Calculated properties

compound	space group	case	method	remark	result
diamond cubic Si	Fd-3m	Ta on Si's site, charge 0, spin 1/2, about D2d symmetry, nucleus: Si with 4 Si at 2.35 to 2.36 Å, 3.88 Å from the atom with the most spin, mean of 4 alike	hybrid DFT (HSE06)	the isotropic part lacks core polarization	isotropic ²⁹Si hyperfine coupling a -1.19 MHz; axial ²⁹Si hyperfine coupling b (A∥ = a + 2b) 0.11 MHz
SiO$_{2}$/4H-SiC(11$\bar{2}$0) interface	-	Si atom (bonded to 3 O at 1.62 to 1.64 Å and 1 C at 1.80 Å; bonded to the added C; 2.7 Å into the amorphous SiO2 from the interface) at interstitial C (charge -1; spin moment 1 μB; 4.5 Å into the amorphous SiO2 from the interface) in a stack	HSE06 ΔSCF	atoms' shifts narrowly missed their lab check; one small model of the interface; the mean of any spin-split line; the frozen core made Si's shifts 12% too large in test molecules	core-level Si 2p binding-energy shift (relative to the same atom without the defect) -1.72 eV
the gas-phase ion-pair formation e⁻ + Si(NMe2)2 → Si(NMe2)⁺ + NMe2⁻ + e⁻	-	-	PBE0-D3(BJ)//ωB97X-D3(BJ)	not checked against measurements	thermochemical threshold energy at 0 K 9.51 eV
CO2 adsorbed on Al-terminated θ-CuAl2(001)	-	-	optB88-vdW//rev-vdW-DF2	the same calculation in rev-vdW-DF2 missed its lab check	adsorption energy (negative if bound) -1.57 eV; formation energy (against H2O(g), CH4(g) and H2(g)) 0.30 eV
an isolated pair of neutral Fe and Pt atoms	-	lowest electronic state found, relative to the separate atoms	scalar-relativistic r2SCAN	not checked against measurements; lacks spin-orbit coupling, which matters here	interaction energy (1.6 Å apart) 4.265 eV; interaction energy (1.8 Å apart) -1.336 eV; interaction energy (2 Å apart) -3.271 eV
PdSrAs	No. 194	relaxed using the r2SCAN functional	HSE06 + Boltzmann transport with a constant mean free path	not checked against measurements	transverse orbital magnetoresistance Δρ/ρ (averaged over three axes, with field times mean free path at 100 T nm) 0.37 %; transverse orbital magnetoresistance Δρ/ρ (averaged over three axes, with field times mean free path at 1000 T nm) 16 %; longitudinal orbital magnetoresistance Δρ/ρ (averaged over three axes, with field times mean free path at 100 T nm) 0.22 %; longitudinal orbital magnetoresistance Δρ/ρ (averaged over three axes, with field times mean free path at 1000 T nm) 5.4 %
a-InGaZnO$_{4}$ (cooling rate 270 K/ps)	-	Zn atom (bonded to 4 O; 3.76 Å from the defect) at an O vacancy holding one H (charge -1; as H on metal; the missing O was bonded to 2 In, 1 Ga and 1 Zn; nearest metals Zn at 1.8 Å, In at 1.8 Å, Ga at 1.9 Å, In at 2.7 Å and Ga at 3.3 Å)	HSE06 on r2SCAN geometries	such values missed their lab check; a learned potential made the glass; it may ionize in a larger cell; metals trap two of the electrons, and in HSE06 such forms are almost never as stable as charge +1; includes a lasting rearrangement of the glass	quadrupole coupling C_Q of ⁶⁷Zn 25.7 MHz
cobalt disilicide	No. 225	substitutional Mn on the Si site, element-rich limits at μ$_{i}$ = μ$_{i}$(pure element) or where a vacancy formation energy reaches zero, other compounds neglected	DFT (r2SCAN)	not checked against measurements	solution energy (Co-rich, Mn from bulk Mn) 0.18 eV; solution energy (Si-rich, Mn from bulk Mn) 0.80 eV
amorphous Ga$_{2}$O$_{3}$ (a-Ga$_{2}$O$_{3}$)	-	O atom (bonded to 3 Ga; 2.76 Å from the defect) at an O vacancy holding one H (charge +1; as H on metal; the missing O was bonded to 3 Ga; nearest metals Ga at 1.7 Å, Ga at 1.9 Å, Ga at 2.1 Å, Ga at 3.3 Å and Ga at 3.4 Å)	DFT (r2SCAN)	not checked against measurements; a learned potential made the glass; without the cell's charged background, about 0.2 eV higher per unit of positive charge; with the core hole its sign may differ	initial-state O 1s binding-energy shift (relative to its element's mean in the defect-free film) -0.38 eV; initial-state O 1s binding-energy shift (relative to the same atom without the defect) 0.03 eV
gas-phase ion-pair dissociation e⁻ + GeFBr$_{3}$ → GeBr$_{3}$⁺ + F⁻ + e⁻	-	-	ωB97M-V//ωB97X-D3(BJ)	not checked against measurements	thermochemical threshold energy at 0 K 9.72 eV
N on O's site in amorphous In-Ga-Zn oxide (In:Ga:Zn = 2:2:1)	-	mean over sites, Fermi level at the conduction band minimum, against ½N2 and ½O2	hybrid DFT (HSE06)	a learned potential made the glass; not checked against measurements, and a related check on crystals missed	formation energy (charge +1) 5.62 eV; formation energy (charge -1) 3.90 eV
a-SiO$_{2}$ with a surface OH coverage of 4.1 per nm²	-	MoO2Br2 adsorbed on a full inhibitor layer of bis(dimethylamino)dimethylsilane (bound by SiMe2(NMe2)2 + H* → SiC4H12N* + C2H7N; 2.1 per nm²), less one molecule per cell,, 1.45 nm² supercell	transition-state theory on HSE06-D3(BJ)//r2SCAN+rVV10	not checked against measurements; one patch of a glass that a learned potential made; the reference layer relaxed to a lower form; the slab has a lower form; with estimated vibrations	Arrhenius activation energy of molecular desorption (400 °C) 0.78 eV; log10 of the rate constant of molecular desorption in s⁻¹ (250 °C) 10.3; log10 of the rate constant of molecular desorption in s⁻¹ (400 °C) 12.0; log10 of the rate constant of molecular desorption in s⁻¹ (550 °C) 13.0
aqueous [Co(C2H3N4)(H2O)5]⁺	-	octahedral, quartet, ligand bound by 1 ring N; ligand, in any protonation state: 3-amino-1,2,4-triazole	B3LYP-D4/C-PCM with no outer waters	-	bond length from Co to the ligand's ring N 2.068 Å; shortest bond length from Co to water 2.129 Å; longest bond length from Co to water 2.167 Å
ZrN	Fm-3m	dissolved Zn, rich limits set by the pure elements or spontaneous vacancies, ignoring other compounds	DFT (r2SCAN)	not checked against measurements	equilibrium activation energy of diffusion as an interstitial, from its most stable site (Zr-rich) 6.82 eV; equilibrium activation energy of diffusion as an interstitial, from its most stable site (N-rich) 8.90 eV
CH$_{2}$CH* on Si-terminated t-MoSi$_{2}$(112)	-	-	optB88-vdW//rev-vdW-DF2	the same calculation in rev-vdW-DF2 missed its lab check	formation energy (against CH4(g) and H2(g)) 1.66 eV
YAG (Y3Al5O12)	Ia-3d	Sb on Al's site, on the 16a site with 6 O neighbours at a mean 1.92 Å, in the growth that favours it most, with chemical potentials relative to the elements of -0.47 eV for Sb and -5.13 eV for Al	r2SCAN with HSE06 band edges	not checked against measurements	formation energy with Fermi level at valence band top (charge +2) -5.39 eV; formation energy with Fermi level at valence band top (charge +1) -0.98 eV; formation energy with Fermi level at valence band top (charge 0) 2.87 eV; formation energy with Fermi level in mid gap 0.87 eV